formula; space group; system; functional; remark; (+2/+1) charge transition level above the VBM at -1.5% hydrostatic volume change [eV]; (+2/+1) charge transition level above the VBM at +1.5% hydrostatic volume change [eV]; (+2/+1) charge transition level above the VBM at -2% biaxial strain in the (001) plane [eV]; (+2/+1) charge transition level above the VBM at +2% biaxial strain in the (001) plane [eV]; ε(+2/+1) − E_VBM for the lowest-energy orientation under [100] uniaxial stress at -1% strain [eV]; ε(+2/+1) − E_VBM for the lowest-energy orientation under [100] uniaxial stress at +1% strain [eV]
beta-Si3N4; P63/m; C on N's site next to O on N's site, in its lowest form at each charge; HSE; "the pair may not be bound; the supercell may bias an open shell's anisotropy; its two charges lie on unlike sites or axes; not checked against measurements"; 0.705; 0.609; 0.410; 0.991; 0.593; 0.680